DFT results

- H1 Lu1 S2 (Cmc2_1): r2SCAN+rVV10 cell volume per atom 21.7 Å^3/atom
- C2 Si2 U3 (I4/mmm): r²SCAN cell volume per atom 17.1 Å^3/atom
- barium iron palladium arsenide BaFePdAs2 (I4/mmm): r²SCAN cell volume per atom 22.1 Å^3/atom
- vanadium(III) bromide (C2/m): r2SCAN+U+rVV10 cell volume per atom 27.7 Å^3/atom
- Al(OH)F2·H2O (P-1): r2SCAN+rVV10 cell volume per atom 8.4 Å^3/atom
- copper nickel fluoride CuNiF6 (P2_1/c): r2SCAN+U cell volume per atom 11.1 Å^3/atom
- C2 Cl3 Ir1 O2 (C2/m): r2SCAN+D4 cell volume per atom 19.5 Å^3/atom
- ordered Sr0.5Ca0.5MnO3 (P-6m2): r2SCAN+U cell volume per atom 11.9 Å^3/atom